Calculated properties

Crystal	Space group	Theory	V/N [Å^3/atom]
triclinic Ge$_2$AsPSe$_2$	P$\bar{1}$	r2SCAN+D3(BJ)	24.2